First-principles data

We ran DFT-HSE06 on Al4 As3 Ga1 Sb2 [I-4m2] and found that its lattice constant a is 4.157 Å and its lattice constant c is 29.39 Å.
When the neutral Pd(Te) defect (site 3 of 3) in Pd1 Ta2 Te6 [C2/m] (27-atom simulation cell) is calculated with r2SCAN+rVV10, the mean outward shift of the defect site's first shell of neighbours is 0.124 Å and the largest shift of a host atom is 0.410 Å.
We ran DFT-HSE06 on the neutral Hf(Sc) defect (site 2 of 4) in Hf1 Mg1 O12 Sc6 [C2] (40-atom simulation cell) and found that its calculated widest gap near the Fermi level is 3.944 eV, its calculated gap between filled and empty levels is 1.164 eV, its net spin moment of the cell is 1 μB and its largest spin moment on one atom is 0.201 μB.
When As4 Co3 La2 Rh1 [P-4m2] is calculated with DFT-r2SCAN, the energy of formation is -0.84 eV per atom.
When Ca3Ga2Ge4 [C2/m] is calculated with optPBE-vdW, the density of states within about 0.2 eV of the Fermi level is 0.148 states/eV per atom.
When a (110)-oriented surface of Co1 Fe6 [I4/mmm] (7.9 Å thick film) is calculated with DFT-PBEsol, the work function is 4.96 eV.
When Ag2 S3 Se1 Sn1 Sr1 [P1] is calculated with r2SCAN+D3(BJ)-ATM, the calculated widest gap near the Fermi level is 0.461 eV and the calculated gap between filled and empty levels is 0.461 eV.
When a (110)-oriented surface of Be1 S2 Zn1 [I-42d] (5.4 Å thick film) is calculated with DFT-r2SCAN, the electron affinity is 3.56 eV.